DFT results

* Bi₃O₄F (space group R-3m, rhombohedral): r2SCAN electron effective mass in the ab plane 0.61 mₑ, electron effective mass along c 0.42 mₑ
* MgHfPt₂ (space group Cmcm, orthorhombic): r2SCAN mean Mg Bader volume 5.6 Å3, mean Hf Bader volume 12.3 Å3, mean Pt Bader volume 25.7 Å3
* K₆Na₂MnW₆O₂₄·12H₂O (space group R-3m, rhombohedral): r2SCAN+U 2p-projected electron count per O site in the occupied bands 4.9, occupied O 2p band center relative to the valence band maximum -2.61 eV, 1s-projected electron count per H site in the occupied bands 0.4, occupied H 1s band center relative to the valence band maximum -6.76 eV
* Tl₂CrHf₂S₆ (space group C2/m, monoclinic): r2SCAN shifted to the HSE06 gap long-wavelength refractive index 2.84, ε∞ 8.04, n at 589 nm 2.35, long-wavelength Δn 0.194, Δn(589 nm) 0.542, photon energy hν at the 1 per micron onset of direct absorption 1.33 eV
* Gd₃BiSn₄O₁₄ (space group R-3m, rhombohedral): r2SCAN mean Gd Bader volume 14.5 Å3, mean Bi Bader volume 17.2 Å3, mean Sn Bader volume 10.0 Å3, mean O Bader volume 13.5 Å3
* EuCo2Ga3 (space group Cmcm): r2SCAN zz component of the Eu electric-field-gradient tensor in its principal axis system -11.7 ×10²¹ V/m², asymmetry parameter of the electric field gradient at Eu 0.02, magnitude of the Eu quadrupole coupling constant 255 MHz, highest NQR transition frequency for Eu 76.4 MHz, zz component of the Co electric-field-gradient tensor in its principal axis system 1.22 ×10²¹ V/m², asymmetry parameter of the electric field gradient at Co 0.63
* LaScGeO₅ (space group C2/c, monoclinic): HSE06 calculated minimum direct band gap 5.68 eV, calculated SOC-corrected band gap 5.68 eV
* CaAgPdF₆ (space group C2/c, monoclinic): r2SCAN shifted to the HSE06 gap calculated absorption threshold measured from the band-gap energy 0.03 eV, photon energy hν at the 10 per micron onset of direct absorption 2.08 eV, absorption coefficient at 589 nm from direct transitions 11 per μm, ideal solar conversion efficiency of a 0.5 micron thick PV cell without phonon-assisted absorption 25.7 %